With DFT (r2SCAN), we obtain for PtAuInBi (P-6m2) a formation enthalpy of -0.29 eV/atom.

Calculations on PaNi2Ge2 (I4/mmm) with DFT (PBEsol) yield a formation enthalpy of -0.62 eV/atom.

Calculations on rhombohedral Li2Si(CN2)3 (No. 167) with r2SCANh yield a formation enthalpy of -0.45 eV/atom.

Calculations on orthorhombic RuNOF3 (No. 41) with optB86b-vdW yield a formation enthalpy of -1.34 eV/atom.

Calculations on trigonal PtGa2Te4 (No. 164) with HSE06+D3 yield a formation enthalpy of -0.40 eV/atom.

Calculations on Ni6GeSiB (P-6) with DFT (r2SCAN) yield a formation enthalpy of -0.37 eV/atom.

Calculations on hexagonal Li2O2 (lithium peroxide) (No. 187) with DFT (r2SCAN) yield a formation enthalpy of -1.50 eV/atom. Experimentally, Li2O2 (P63/mmc) has a formation enthalpy of -151.7 kcal/mol (298 K).

With hybrid DFT (HSE06), we obtain for rhombohedral Al4Si3N8 (No. 160) a formation enthalpy of -1.08 eV/atom.

Calculations on orthorhombic KNiO2 (No. 59) with r2SCAN+U yield a formation enthalpy of -1.16 eV/atom.

Calculations on orthorhombic CsDySb2Te5 (No. 62) with r2SCAN+rVV10 yield a formation enthalpy of -0.80 eV/atom.

With hybrid DFT (HSE06), we obtain for rhombohedral Sr2AlTaO6 (strontium aluminum tantalate) (No. 166) a formation enthalpy of -3.14 eV/atom.

With r2SCAN+rVV10, we obtain for Pb3Bi2Te6 (Cmcm) a formation enthalpy of -0.35 eV/atom.